Calculated properties

crystal, symmetry, system, functional, result
rhombohedral Mg₃TaRh₄, R3̄m, -, LDA, D(E) averaged from about 0.2 eV below to about 0.2 eV above EF 0.276 states/eV per atom
hexagonal YCuSn, P6₃mc, -, HSE06, D(E) averaged from about 0.2 eV below to about 0.2 eV above EF 0.111 states/eV per atom
rhombohedral Ge₃C, R3̄m, -, HISS, D(E) averaged from about 0.2 eV below to about 0.2 eV above EF 0.046 states/eV per atom
rhombohedral BaPdCdGa, R3m, under uniaxial strain of -2% in the [0001] direction, r²SCAN+SOC, D(E) averaged from about 0.2 eV below to about 0.2 eV above EF 0.580 states/eV per atom; average Fermi velocity 4.943 10⁵ m/s; energy difference ΔE with respect to the unstrained lattice 1.484 meV/atom; uniaxial stress σ (positive in tension) -0.873 GPa
tetragonal Sc₂NbSi₂, P4/mbm, -, r²SCAN, D(E) averaged from about 0.2 eV below to about 0.2 eV above EF 0.719 states/eV per atom
hexagonal Sr₃Si₅, P6̄2m, -, HSE06, D(E) averaged from about 0.2 eV below to about 0.2 eV above EF 0.297 states/eV per atom; G_VRH 36.81 GPa; aggregate Young's modulus Y (VRH) 88.03 GPa; C11 105.6 GPa; C12 24.93 GPa; C13 22.06 GPa
tetragonal WAg₂Cu, I4/mmm, same cell size and shape as WRh₂Cu, vdW-DF3-opt1, D(E) averaged from about 0.2 eV below to about 0.2 eV above EF 0.730 states/eV per atom; average Fermi velocity 2.871 10⁵ m/s
rhombohedral Ti₃Mo₄, R3̄m, -, HSE06, D(E) averaged from about 0.2 eV below to about 0.2 eV above EF 0.904 states/eV per atom
orthorhombic AuCa, Cmcm, -, r²SCAN+D4, D(E) averaged from about 0.2 eV below to about 0.2 eV above EF 0.500 states/eV per atom
orthorhombic InAl₂P₃, Immm, -, HSE03, D(E) averaged from about 0.2 eV below to about 0.2 eV above EF 0.367 states/eV per atom
tetragonal BaMgIn₃, I4̄m2, +0.5% equibiaxial strain in (001), r²SCAN+D3(BJ)-ATM+SOC, D(E) averaged from about 0.2 eV below to about 0.2 eV above EF 0.312 states/eV per atom; energy difference ΔE with respect to the unstrained lattice 0.402 meV/atom; average in-plane stress (tensile positive) 0.394 GPa
cubic PdAl₂, Fm3̄m, +1.2% equibiaxial strain in (001), optPBE-vdW, D(E) averaged from about 0.2 eV below to about 0.2 eV above EF 0.396 states/eV per atom; average Fermi velocity 10.40 10⁵ m/s; energy difference ΔE with respect to the unstrained lattice 1.978 meV/atom; average in-plane stress (tensile positive) 1.504 GPa
hexagonal LaPtSn, P6̄m2, -3.6% biaxial (112̄0) strain at constant perpendicular cell length, HSE06, D(E) averaged from about 0.2 eV below to about 0.2 eV above EF 0.310 states/eV per atom; average Fermi velocity 6.198 10⁵ m/s; energy difference ΔE with respect to the unstrained lattice 40.45 meV/atom; average in-plane stress (tensile positive) -8.070 GPa
cubic RuCuAl₂, Fm3̄m, -, MS-B86bl, D(E) averaged from about 0.2 eV below to about 0.2 eV above EF 0.389 states/eV per atom; average Fermi velocity 7.059 10⁵ m/s
cubic VSi₂, Fm3̄m, -, HSE06, D(E) averaged from about 0.2 eV below to about 0.2 eV above EF 0.513 states/eV per atom; average Fermi velocity 6.152 10⁵ m/s
orthorhombic Sr₂Cu₂Al, Immm, same cell size and shape as Sr₂Zn₂Al, HSE06, D(E) averaged from about 0.2 eV below to about 0.2 eV above EF 0.497 states/eV per atom
Fe5NiGa2, I4/mmm, "-3% biaxial strain in the (100) plane, other dimensions held", optB86b-vdW, D(E) averaged from about 0.2 eV below to about 0.2 eV above EF 0.808 states/eV per atom; spin polarization near the Fermi level -26.52 %; largest local spin magnetic moment μ_spin 2.268 μB
orthorhombic Ti₄N, Cmmm, -, HSE06, D(E) averaged from about 0.2 eV below to about 0.2 eV above EF 0.326 states/eV per atom
Zr3Ti3CuSe2, P-62m, -, r²SCAN+rVV10, D(E) averaged from about 0.2 eV below to about 0.2 eV above EF 0.487 states/eV per atom
NiAs-type TiAs, -, strained +1.5% in shear between [112̄0] and [11̄00], LAK, D(E) averaged from about 0.2 eV below to about 0.2 eV above EF 0.763 states/eV per atom; average Fermi velocity 3.157 10⁵ m/s; energy difference ΔE with respect to the unstrained lattice 0.723 meV/atom; stress in shear 0.874 GPa
Zr6RhSn, Pm-3, -, LDA, D(E) averaged from about 0.2 eV below to about 0.2 eV above EF 1.143 states/eV per atom
tetragonal Ba₂Cu₂MnO₂Se₂, I4/mmm, -, LDA, D(E) averaged from about 0.2 eV below to about 0.2 eV above EF 0.394 states/eV per atom; spin polarization near the Fermi level -83.62 %; largest local spin magnetic moment μ_spin 3.821 μB
cubic HfPdCuIn, F4̄3m, -, HSE06, D(E) averaged from about 0.2 eV below to about 0.2 eV above EF 0.283 states/eV per atom; average Fermi velocity 6.233 10⁵ m/s; G_VRH 46.84 GPa; aggregate Young's modulus Y (VRH) 126.6 GPa; C11 168.4 GPa; C12 127.9 GPa
Y2PBi, P4/nmm, -, LDA, D(E) averaged from about 0.2 eV below to about 0.2 eV above EF 0.235 states/eV per atom
tetragonal HfRu₂P₂, I4/mmm, -, WC, D(E) averaged from about 0.2 eV below to about 0.2 eV above EF 0.345 states/eV per atom
hexagonal ZrPtIn, P6₃/mmc, -, HSE06, D(E) averaged from about 0.2 eV below to about 0.2 eV above EF 0.343 states/eV per atom
tetragonal LuTiGa, P4/nmm, -, PBEsol, D(E) averaged from about 0.2 eV below to about 0.2 eV above EF 1.063 states/eV per atom; G_VRH 42.28 GPa; aggregate Young's modulus Y (VRH) 109.1 GPa; C11 120.6 GPa; C12 84.49 GPa; C13 52.97 GPa
trigonal HfZrPtSe₆, P3m1, +1% equibiaxial strain in (0001), LDA, D(E) averaged from about 0.2 eV below to about 0.2 eV above EF 0.169 states/eV per atom; energy difference ΔE with respect to the unstrained lattice 2.091 meV/atom; average in-plane stress (tensile positive) 1.531 GPa
C15 TiCr₂, -, -3% equibiaxial strain in (001), PBEsol, D(E) averaged from about 0.2 eV below to about 0.2 eV above EF 0.544 states/eV per atom; energy difference ΔE with respect to the unstrained lattice 23.79 meV/atom; average in-plane stress (tensile positive) -10.08 GPa
orthorhombic Si₂Ge₃C, Imm2, +1% equibiaxial strain in (001), MS-B86bl, D(E) averaged from about 0.2 eV below to about 0.2 eV above EF 0.024 states/eV per atom; energy difference ΔE with respect to the unstrained lattice 2.270 meV/atom; average in-plane stress (tensile positive) 1.993 GPa
monoclinic RhCuTe₄, P2/m, -, LDA, D(E) averaged from about 0.2 eV below to about 0.2 eV above EF 0.379 states/eV per atom
tetragonal InHf₄N₄, I4/m, -, optB88-vdW, D(E) averaged from about 0.2 eV below to about 0.2 eV above EF 0.357 states/eV per atom